barium dysprosium manganese oxide (BaDy2MnO5) (space group Pnma) by r2SCAN+U (remark: 4f moments left out) -> net spin moment 0.00 μ_B/atom
calcium zirconium selenide (CaZr4Se8) (space group R-3m) by r2SCAN+rVV10 -> compression modulus 43 GPa
calcium lanthanum germanide (Ca2La3Ge3) (space group P63/mcm), (0001) surface plane by r²SCAN -> workfunction 2.32 eV
zirconium silver nitride (Zr3AgN) (space group Pm-3m), neutral N vacancy defect (Vac_{N}) by r²SCAN -> total magnetic moment difference (cell with one vacancy minus perfect cell) 0.00 μ_B